Calculated properties

We ran r²SCAN on a dilute Ir impurity in orthorhombic ordered W0.5Mo0.5 (Cmmm) and found that its dissolution energy of iridium is 0.51 eV, its enthalpy of dissolution per Ir atom at saturation is 1.19 eV, its volume change per Ir solute atom is -1.5 Å^3 and its binding energy E_b of the Ir–vacancy pair is 0.69 eV.
When cubic perovskite CsF3Mg is calculated with TDDFT on the F centre (PBE0, in an embedded cluster), the TDDFT ⟨E_abs⟩ of the F center is 4.30 eV, the photon energy hν of the lowest F-centre band component (TDDFT) is 3.39 eV and the F-band splitting from TDDFT is 1.37 eV.
When rhombohedral cobalt aluminum oxide (CoAl7O12) (R-3) is calculated with HSE06, the calculated band-gap energy is 4.85 eV.
We ran r²SCAN+rVV10 on a (101)-oriented surface of monoclinic cesium rubidium platinum telluride (Cs5RbPtTe2) (Pm) and found that its surface energy is 0.27 J/m².
When rhombohedral barium tin phosphide (BaSn2P2) (R-3m) is calculated with HSE06, the calculated min. direct gap is 0.19 eV and the calculated band gap including spin-orbit coupling is 0.15 eV.
We ran r²SCAN on monoclinic calcium tin fluoride (CaSn3F12) (P21) and found that its shear modulus of elasticity is 11 GPa and its Young's modulus is 25 GPa.
We ran DD-r²SCANH with spin-orbit coupling on MgIn2SnN4 (Pc) and found that its calculated band-gap energy is 1.76 eV.
We ran r²SCAN on Na14Tl (P42/mnm) and found that its mean atomic volume is 35.6 Å3/atom.